Computed values

compound & space group & case & method & remark & result \\
\hline
SrCl$_{2}$ & - & vacancy-mediated Sr self-diffusion, fluorite-type, 2- charge state & r2SCAN & not checked against measurements & energy barrier of the shortest elementary jump (4.95 Å) 1.65 eV \\
GaAs & - & diffusion of interstitial Be, 2+ charge state & RPA+ on HSE06's orbitals & - & migration energy for three-dimensional diffusion 0.76 eV \\
Al$_{2}$O$_{3}$ & - & diffusion of interstitial Ar, θ-phase, neutral charge state & RPA+ on HSE06's orbitals & this method missed its lab check & diffusion barrier along [0 1 0] 0.36 eV \\
Sc$_{2}$O$_{3}$ & - & diffusion of interstitial Cl, bixbyite, 1+ charge state & RPA+ on r2SCAN's orbitals & this method missed its lab check & migration energy for three-dimensional diffusion 1.87 eV \\
SiO$_{2}$ & - & diffusion of interstitial B, α-quartz, 3+ charge state & r2SCAN & this method missed its lab check & diffusion barrier along [0 0 1] 0.69 eV \\
HfO$_{2}$ & Pca2$_{1}$, orthorhombic & diffusion of interstitial F, polar orthorhombic, 1- charge state & r2SCAN & - & migration energy barrier along the [1 0 0] direction 0.84 eV; two-dimensional migration barrier ΔE$_{m}$ in the (0 1 0) plane (upper limit) 1.33 eV; upper bound to the energy barrier for migration in three dimensions 2.57 eV \\
GaN & - & diffusion of interstitial Ni, neutral charge state & CCSD(T) embedded in RPA+ & this method missed its lab check & barrier height for (0 0 1) in-plane migration 0.90 eV \\
CaF$_{2}$ & - & vacancy-mediated Al diffusion on the Ca sublattice, fluorite-type, 1- charge state & HSE06 & this method missed its lab check & migration energy for three-dimensional diffusion 1.54 eV \\
SiC & F$\bar{4}$3m, cubic & diffusion of interstitial Ga, 3C, 3+ charge state & r2SCAN & - & migration barrier in all three dimensions 2.74 eV \\
HfZrO$_{4}$ & - & diffusion of interstitial Na, ordered ferroelectric, 1+ charge state & r2SCAN & this method missed its lab check & diffusion barrier along [1 0 0] 2.11 eV \\
In$_{2}$O$_{3}$ & - & diffusion of interstitial Ar, bixbyite, neutral charge state & r2SCAN & this method missed its lab check & migration energy for three-dimensional diffusion 2.41 eV \\
GaP & - & diffusion of interstitial Ga, ion charge: 3, path: the easiest & r2SCAN on a learned potential's paths & - & migration energy barrier 0.97 eV \\
MgO & Fm-3m & Ni migration by the interstitial mechanism, rock-salt, charge +2, unpaired electrons: 2 & HSE06 & - & migration barrier in all three dimensions 0.29 eV \\
LaAlO$_{3}$ & R$\bar{3}$c, rhombohedral & diffusion of interstitial H, rhombohedral, 1- charge state & r2SCAN & - & migration energy for two-dimensional diffusion in the (0 0 1) plane 1.12 eV; upper bound to the energy barrier for migration in three dimensions 1.16 eV \\
SrTiO$_{3}$ & I4/mcm, tetragonal & diffusion of interstitial H, tetragonal, 1+ charge state & HSE06 & - & migration barrier in all three dimensions 0.35 eV \\
Ba2WO3F4 & Cc & F migration by the vacancy mechanism, charge: -1, path: the easiest & r2SCAN on a learned potential's paths & - & migration energy barrier 0.39 eV \\